First-principles data

formula	symmetry	method	distance between the nearest iron and hydrogen atoms [Å]	distance between the nearest copper and hydrogen atoms [Å]	distance between the nearest cesium and hydrogen atoms [Å]
Cs2FeCuH6	P-3m1	r2SCAN	1.63	1.86	3.16